Calculated properties

Ga2SeS (P-6m2), -3.6% biaxial strain in the (0001) plane, other dimensions held by r2SCAN+rVV10 -> electron effective mass 0.43 electron masses
LaCuSTe (P21/c), +0.75% biaxial strain in the (010) plane by PBE+D3 -> electron effective mass 0.27 electron masses
Hf3ZrO8 (P1), +1.5% shear strain between [010] and [001] by r2SCAN -> electron effective mass 1.47 electron masses
ordered AlSb0.25As0.75 (P-43m) by r2SCAN -> electron effective mass 0.20 electron masses